Q: What does rev-vdW-DF2 give for NH$_3$/Rh(111), clean surface (adsorbed without dissociation, 1.01/nm²)?
A: The minimum N-Rh distance between adsorbate N and surface Rh is 2.14 Å.